Computed values

[vdW-DF2] AsH₃ adsorbed on the bare (111) facet of Pd, molecularly adsorbed at 0.95 per nm² (remark: at best metastable, as a reacted form is lower in r2SCAN+rVV10): shortest bond from adsorbate As to surface Pd = 2.48 Å